Computed values

TaCrW2C3 (space group R3m) by v2-sregTM -> average DOS within approximately ±0.2 eV of the Fermi level 0.550 states/eV per atom
ordered BeGe0.5Si0.5As2 (space group Fmm2, No. 42) by HSE06 hybrid DFT -> theoretical bandgap 0.94 eV